Within r2SCAN+D3(BJ)+SOC, Ca6 Ir1 Pd3 Sr4 (P1) (remark: doubtful: it includes the strain energy of another functional's geometry) is found to have an energy of mixing from Sr2Ca3Ir2 and Sr2Ca3Pd2 in the C2/m structure of -10.03 meV/atom.